Compound & Symmetry & System & Functional & Result \\
\hline
Cs$_2$ZnZrSe$_4$ & Fddd & temperature: 300 & DFT-HSE06 & κ$_{ph}$ at 300 K along the most thermally conductive direction, from the BTE at the HSE06 level 1.02 W/mK; mean lattice contribution to the thermal conductivity at 300 K with all elements monoisotopic (Boltzmann equation, HSE06) 0.47 W/mK; 4ph share of the total scattering rate of heat-carrying phonons at 300 K (HSE06 phonon BTE) 23.6 %; phonon mean free path at 50% cumulative lattice thermal conductivity at 300 K (BTE, HSE06) 3.8 nm; 300 K lattice thermal conductivity (LTC) along a from the Peierls–Boltzmann equation using HSE06 1.02 W/mK; BTE-calculated LTC along the b axis at 300 K using HSE06 0.20 W/mK \\
ZrMo$_7$ & P4/mmm & - & DFT-r2SCAN & avg. imaginary dielectric constant from band-to-band transitions (800–2500 nm) 42.5; spectrally averaged (700–1350 nm) volume-normalised absorption of a small nanosphere in water 3.6 μm² per μm³; spectrally averaged (400–700 nm) volume-normalised absorption of a small nanosphere in water 9.8 μm² per μm³ \\
Hg2Ni2OF6 & Fd-3m & - & DFT-r2SCAN & bulk modulus B$_0$ 119 GPa \\
Ca2NiPd2 & Immm & - & DFT-r2SCAN & volumetric mass density 5.83 g/cm3; formation energy with respect to competing phases 40 meV atom⁻¹; atomisation energy per atom 3.90 eV per atom; density of states at the Fermi energy 0.37 per eV per atom \\
Zr$_5$Ge$_2$Sb$_2$ & Cmce & - & r2SCAN+rVV10 & magnetic moment per atom 0.00 μB per atom \\
Y$_3$Zr$_2$N$_4$ & C2/m & - & DFT-r2SCAN & cell volume per atom 15.2 Å^3/atom \\
CuMg(SO4)2 & P21/c & - & r2SCAN+U & volumetric mass density 3.36 g/cm3; formation energy with respect to competing phases -11 meV atom⁻¹ \\
Sb(N$_3$)Cl$_4$ & P2$_1$/c & - & r2SCAN+rVV10 & modulus of rigidity (G) 4 GPa; Young's modulus 12 GPa \\